Simulation summary

exchange reaction Ta(CH3O)2(CH3)3(g) + Al(CH3)3(g) → Ta(CH3O)(CH3)4(g) + Al(CH3O)(CH3)2(g) by r²SCAN-D4//ωB97X-D3(BJ) (remark: not checked against measurements; the saddle lies below the separated products) => enthalpy of the singlet transition state relative to the separated reactants at 298 K 17.5 kJ/mol
S replacing O near the interface of amorphous HfO2 on a single WS2 layer, at a depth of 3.0 Å in amorphous HfO2 from interface 1, 3-fold coordinated by Hf by HISS (remark: one site in one model; includes a wider rearrangement of the stack; not converged with the cell's size; the same calculation in HSE06 missed its lab check) => effective U for charge state +3 -1.79 eV, effective U for charge state +2 2.17 eV, effective U for charge state +1 -2.65 eV
N adatom on Al-terminated NiAl(100) by optB88-vdW//rev-vdW-DF2 (remark: the same calculation in rev-vdW-DF2 missed its lab check) => ΔEf [NH3(g)/H2(g) reference] -0.80 eV
Mn replacing Si at the (131) twin boundary of C54-type TiSi2, 2.74 solute atoms per nm², with a the shortest axis and c the longest by r²SCAN + Landauer transport (remark: this method missed its lab check on pure metals' clean boundaries; what a magnetic solute adds depends strongly on the functional; may not be converged) => solute contribution to the specific grain boundary resistance 0.11 fΩ m², AR 2.05 fΩ m², electron reflection coefficient R (mean) 56.1 %, Landauer conductance divided by cross-sectional area 0.2739 ×10¹⁵ S/m²
GaN, Sc_Ga–F_N pair, charge 0, atom: N with 3 Ga at 1.91 to 1.95 Å and 1 Sc at 2.09 Å, 2.1 Å from the defect by PBEsol ΔSCF on r²SCAN geometries (remark: such values missed their lab check) => N 1s BE shift vs. pristine crystal -0.44 eV
tetragonal Al3Hf in I4/mmm, no. 139, free-standing (001) slab, 1.11 nm thick,, Al3Ti-type (D022), 5 atomic planes, Al-terminated top and bottom by PBEsol on rescaled r²SCAN geometries (remark: not checked against measurements) => energy per atom relative to the bulk crystal at 0 K (excess atoms referenced to Al metal) 0.265 eV atom⁻¹, surface energy per nominal area at 0 K (excess atoms referenced to Al metal) 1.39 J m-2
amorphous phase of TiSi2O6, one triplet O2 molecule, site of lowest insertion energy in one supercell, nearest atom of the unperturbed glass 3.09 Å from its center, tightest contact O–O 3.04 Å by rev-vdW-DF2 on r²SCAN+rVV10 geometries (remark: not checked against measurements; a learned potential made the glass; the search can miss sites where the gas takes an electron or reacts) => insertion energy (from the gas phase, negative when bound) -0.27 eV
N_i close to the Si(001)–Si4O5N2 boundary, 1.5 Å into Si from interface 2, 3 Si bonds at q = +1, 2 Si bonds at q = -1 by HISS (remark: one site in one model; includes a wider rearrangement of the stack; its rebonding leaves an atom further out short of a bond; the defect moves or rebonds away from this site; the same calculation in HSE06 missed its lab check) => effective U for charge state 0 0.33 eV
amorphous In-Zn mixed oxide with a molar In-to-Zn ratio of 5:1, O atom (neighbours Zn at 1.94 Å (which has 4 O), In at 2.10 Å (6 O), In at 2.29 Å (5 O), In at 2.34 Å (5 O)), defect-free melt-quenched model 7, after rearrangement to a lower-energy configuration, 1 eV broadening, energies calibrated against the measured peak of ZnO by LAK with a full core hole on r²SCAN geometries (remark: not checked against measurements; a learned potential made the glass) => O K-edge XAS peak cross-section (1st of 3 peaks) 0.93 Mb, O K-edge XANES peak height (absolute cross section, 2nd of 3 peaks) 0.69 Mb, peak absorption cross section σ_peak at the oxygen K edge (3rd peak out of 3) 0.64 Mb
gaseous TeMe(NiPr2), name: (diisopropylamido)(methyl)tellurium by CCSD(T)//ωB97X-D3(BJ) (remark: not checked against measurements; the ion is at best metastable) => IE_ad 6.93 eV
(NH2 + H)/AlN(10-10) at a coverage of one NH2 on each surface Al and one H on each surface N, reaction N-AlMeCl* + NH2 → N-AlMe(NH2)* + Cl (ligand's substitution by a radical; following N-H* + AlMe2Cl → N-AlMeCl* + CH4; the grafted Al is bonded to one N and one NH2 of the surface), A_cell = 0.93 nm² by transition-state theory on r²SCAN+rVV10 (remark: not checked against measurements; the products lie above the transition state) => common logarithm of the rate coefficient in s⁻¹ for reaction from the adsorbed state at T = 300 °C 3.5, common logarithm of the rate coefficient in s⁻¹ for reaction from the adsorbed state at T = 400 °C 4.4
OH-terminated amorphous Ta2O5 (4.7 OH/nm²), reaction O-H* + O-AlCl2* → (O)2AlCl* + HCl (later ligand exchange; following O-H* + AlCl3 → O-AlCl2* + HCl; the grafted Al is bonded to one O and two OH of the surface), in-plane supercell area 1.27 nm² by r²SCAN+rVV10 (remark: one patch of a glass that a learned potential made) => zero-point vibrational energy correction to the barrier height -0.13 eV, zero-point vibrational energy (ZPVE) correction to the reaction energy for forming the separated products -0.14 eV
adsorbate-free Ta (110) facet, surface Ta atom (bonded to 10 Ta, and to 5 C of the adsorbate; level with the adsorbate-free surface's top heavy atom) beside intact adsorbed HfCp(NMe2)3, surface coverage 0.81 nm⁻² by RPBE ΔSCF on r²SCAN+rVV10 geometries (remark: its lab check passed, but had no case like this; partly dissociated, with a bond stretched by over 18%) => Ta 4f7/2 BE (vs. EF, one-point calibration to experiment) 22.09 eV, XPS chemical shift of Ta 4f7/2 from the substrate component 0.52 eV
the reaction CH2CCHC* → CH2CCC* + H* on Co/Si-terminated CoSi2(110) by harmonic transition-state theory on r²SCAN+rVV10//rev-vdW-DF2 (remark: the same calculation in rev-vdW-DF2 missed its lab check on barriers) => 200 °C forward rate constant, log10(k/s⁻¹) 4.1, 300 °C forward rate constant, log10(k/s⁻¹) 5.7, 400 °C forward rate constant, log10(k/s⁻¹) 6.9, log10 of the site-normalized backward rate constant in s⁻¹ at unit coverages, 300 °C 7.8
amorphous phase of In-Ga-Zn-O with 1:3:6 cation stoichiometry, O atom (bonded to 1 In, 1 Ga and 2 Zn at 1.85 to 2.30 Å), quenched sample no. 7, free of defects by r²SCAN with semicore states (remark: such values missed their lab check; a learned potential made the glass) => NQCC C_Q for ¹⁷O -4.05 MHz
clean RuO2(110) surface, ordered monolayer of the amine C18H39N (R-NH2 → RNH2*, R = octadecyl), 3.4 molecules per square nanometre, with 2 in the computational cell by rev-vdW-DF2 (remark: this kind of calculation missed its lab check; r2SCAN+rVV10's magnetism here may be an artefact; such tilts were far too large; without spin, though the layer may be magnetic) => average cant angle of the tails, measured from the surface normal 55 °
zinc cluster (n = 4) on a bare TiC(100) substrate, most stable configuration found, no reaction with the surface by RPBE (remark: the same calculation in r2SCAN+rVV10 missed its lab check) => average adatom–adatom binding energy per atom of the cluster, isolated-adatom reference (positive = attractive) 0.37 eV, ΔE for detaching one adatom to infinite separation on the surface 0.65 eV, energy per atom above the bulk-metal reference 0.33 eV, cohesive energy per atom of the adsorbed cluster, including its bonding to the surface, vs. free atoms (positive = bound) 0.42 eV, splitting energy into 2-atom + 2-atom adsorbed clusters 1.19 eV
amorphous phase of In-Ga-Zn-O with 2:1:3 cation stoichiometry, O atom (bonded to 1 Ga and 2 Zn; to 2 In and 1 Zn without the defect; 2.71 Å from the defect) at interstitial H (charge -1; as a hydroxyl; nearest metals Zn at 2.3 Å, Zn at 2.4 Å, Zn at 2.5 Å, Zn at 2.6 Å and In at 2.8 Å) by DFT (r2SCAN) (remark: not checked against measurements; a learned potential made the glass; metals trap two of the electrons, and in HSE06 such forms are almost never as stable as charge +1; includes a lasting rearrangement of the glass; without the cell's charged background, about 0.2 eV higher per unit of positive charge; with the core hole its sign may differ) => initial-state ΔBE(O 1s) vs. the O mean in the defect-free film -0.26 eV, initial-state O 1s core-level shift (CLS) from the same atom's binding energy in the pristine structure -0.28 eV
the reaction Rh(EtCp)(cod)* → Rh(EtCp)* + cod* on Rh(111) precovered with 1.3 (EtCp) per nm², 1.57 nm² cell, cod: 1,5-cyclooctadiene by r²SCAN+rVV10//rev-vdW-DF2 (remark: the same calculation in rev-vdW-DF2 missed its lab check on clean surfaces' barriers; any barrier to entering the layer is left out; DFT didn't follow the whole path; the slab's lower magnetic state isn't used) => ETS − E(gas-phase reactant) -0.01 eV
missing O atom with 2 H atoms added, near the boundary of monoclinic HfO2(001) on amorphous SiO2, defect depth 0.2 Å from interface 1, host m-HfO2 by hybrid DFT (HSE06) (remark: one site in one model) => net spin magnetic moment in charge state +1 1 μ_B, Hirshfeld spin moment of the Hf atom carrying the most spin, charge state +1 0.32 μ_B
H-passivated 4H-SiC(000-1), one H per surface C, after H→I exchange of 6.1 atoms per nm², reaction H(surface) + HI(g) → I(surface) + H2(g), 0.98 nm² slab cell by rev-vdW-DF2//r²SCAN+rVV10 (remark: r2SCAN+rVV10 missed its lab check on metals; on the hexagonally stacked one of this polytype's two terraces) => integral reaction energy at this coverage, averaged from zero coverage 0.67 eV, mean differential reaction energy over the coverage step from 3.1 per nm² to this coverage 1.14 eV
clean MgO(100) surface, one impact of a neutral 25 eV H atom, incident along the normal, on a line that passes 1.09 Å from O at the top and 1.11 Å from Mg at the top, slab at 0 K, at the moment of the greatest force on the projectile by HSE06 on r²SCAN geometries (remark: not checked against measurements; one trajectory, not a mean) => relative potential energy (reference: substrate at rest, projectile far from the surface) 16.99 eV
rutile TiO2 in P4_2/mnm, no. 136, vanadium substitutional on Ti, charge 0, spin 1/2, about C2v symmetry, nucleus: V with 6 O at 1.73 to 2.16 Å, part of the defect and with the most spin by hybrid DFT (HSE06) (remark: transition-metal guests' couplings missed their lab check; its structure isn't quite that of the measured centre; the orbital term is left out, and may be large) => isotropic part of the ⁵¹V A tensor -111 MHz, b(⁵¹V) (A∥ = a + 2b) -109 MHz
La-for-Si substitution in amorphous HfO2 and amorphous SiO2 sandwiched between TiN(001) electrodes with 1.7 extra O per nm², 3.5 Å from the electrode's outer plane at interface 2 (with the amorphous SiO2), in the amorphous SiO2, at a site bonded to 4 O, 8.6×10¹³ per cm² by hybrid DFT (HSE06) (remark: one site in one model; the defect moves or rebonds away from this site; includes another atom's leaving its site; only its sign was checked against measurements) => change in the barrier to electrons at the gate electrode (positive when the effective work function goes up) 0.71 eV